Calculated properties

## CaMg$_{2}$Sn$_{3}$ (space group Cmmm)
DFT (r2SCAN) results
lightness (L*): 85
colour parameter a*: 3
b* value: -1
CIELAB chroma C*: 3

## PtZn$_{2}$Ga (space group P6$_{3}$/mmc)
DFT (r2SCAN) results
lightness (L*): 75
colour parameter a*: 3
b* value: -5
CIELAB chroma C*: 5

## δ′-NbN (space group P6$_{3}$/mmc)
DFT (r2SCAN) results
lightness (L*): 73
colour parameter a*: 2
b* value: -4
CIELAB chroma C*: 4

## Pd$_{8}$Au$_{2}$P (space group Immm)
DFT (r2SCAN) results
lightness (L*): 82
colour parameter a*: 1
b* value: 6
CIELAB chroma C*: 6

## Ba$_{2}$PdGe$_{6}$ (space group P-3m1)
DFT (r2SCAN) results
lightness (L*): 76
colour parameter a*: 1
b* value: 3
CIELAB chroma C*: 3

## AuSb$_{2}$ (space group P-3m1)
r2SCAN+rVV10 results
lightness (L*): 95
colour parameter a*: 0.00
b* value: 1
CIELAB chroma C*: 1

## Ba2Sr3InAl5 (space group P-6m2)
DFT (r2SCAN) results
lightness (L*): 76
colour parameter a*: -2
b* value: 2
CIELAB chroma C*: 2

## La$_{2}$NiZn$_{3}$Ge$_{4}$ (space group P-4m2)
DFT (r2SCAN) results
lightness (L*): 81
colour parameter a*: -1
b* value: 7
CIELAB chroma C*: 7

## YSc2Mg8 (space group C2/m)
DFT (r2SCAN) results
lightness (L*): 85
colour parameter a*: -1
b* value: 3
CIELAB chroma C*: 3

## Zr6CuSb2 (space group P-62m)
DFT (r2SCAN) results
lightness (L*): 77
colour parameter a*: -1
b* value: 5
CIELAB chroma C*: 5

## YAlC (space group Cmcm)
r2SCAN+rVV10 results
lightness (L*): 70
colour parameter a*: 1
b* value: 0.00
CIELAB chroma C*: 1

## AgSn$_{2}$ (space group I4/mmm)
DFT (r2SCAN) results
lightness (L*): 93
colour parameter a*: 0.00
b* value: 2
CIELAB chroma C*: 2